| formula | case | functional | remark | core-level shift (CLS) of O 1s from its mean binding energy at interior sites of the amorphous HfO<sub>2</sub> [eV] |
|---|---|---|---|---|
| HfO<sub>2</sub>/GaAs(001) stack (Ga-terminated substrate) | O atom (bonded to 3 Hf at 2.02 to 2.52 Å; 1.5 Å into the amorphous HfO2 from the interface) in a stack | r2SCAN ΔSCF on HSE06 geometries | atoms' shifts narrowly missed their lab check; one small model of the interface | -0.26 |